Computed values

ωB97M-V//ωB97X-D3(BJ) predicts that gaseous RhCp(C2H4)2 (name: (cyclopentadienyl)bis(ethylene)rhodium) (remark: not checked against measurements) has a vertical IE of 7.38 eV and an adiabatic ionisation energy of 6.77 eV. DFT-r2SCAN predicts that Sb on Mo's site at the top of the slip by 1/2[11-1] on (112) in Mo (Im-3m) (remark: not checked against measurements) has an E_seg at the site nearest the fault plane, negative for binding of -0.968 eV. r2SCAN+rVV10 predicts that polar orthorhombic (Pca21) HfO2 with Sn on 3.12% of the cation sites and uncompensated vacancies on 3.12% of the O sites (stress-free, one quasi-random Hf31SnO62 cell) (remark: not checked against measurements) has a cell parameter a of 5.238 Å, a b-axis lattice constant of 5.009 Å and a unit-cell dimension along the c axis of 5.050 Å. DFT-r2SCAN predicts that an iron-for-silicon substitution in beta-trisilicon tetranitride (total magnetization (μB): 5 for q = -1, 4 for q = -2) (remark: such values missed their lab check) has a lattice relaxation energy in charge state -1, starting from the relaxed structure of charge state -2 of 0.56 eV, a HR factor, q = -1, starting at the q = -2 geometry of 6.5, a ħΩ (charge -1, -1/-2 configuration coordinate) of 73 meV, a lattice relaxation energy in charge state -2, starting from the relaxed structure of charge state -1 of 0.54 eV, a HR factor, q = -2, starting at the q = -1 geometry of 6.4 and a ħΩ (charge -2, -1/-2 configuration coordinate) of 70 meV.